Computed values

[HSE06 with a spin-orbit shift] PbI2 on In2Se3-down: theoretical band gap Eg of In2Se3-down = 1.504 eV, theoretical band gap Eg of PbI2 = 2.450 eV
[DFT (r2SCAN)] CaCu2Ga2 (space group P4/nmm): shear modulus of elasticity = 23.5 GPa, Young's modulus (Y) = 64.2 GPa, universal anisotropy index (5G_V/GR + KV/KR − 6) = 2.3
[r2SCAN + SOC] Nb2FeAu (space group P4/mmm): orbital magnetic moment of iron with spins along c = 0.048 Bohr magnetons, μ_orb of Fe (spins ∥ a) = 0.034 Bohr magnetons
[DFT (r2SCAN)] Na2S4O6·2H2O (space group C2): RMS atomic displacement (S, a axis, 298 K) = 0.142 Å, √⟨u_b²⟩ of S at 298 K = 0.140 Å, rms thermal displacement of S atoms parallel to c at 298 K = 0.135 Å, RMS atomic displacement (O, a axis, 298 K) = 0.179 Å, √⟨u_b²⟩ of O at 298 K = 0.154 Å, rms thermal displacement of O atoms parallel to c at 298 K = 0.169 Å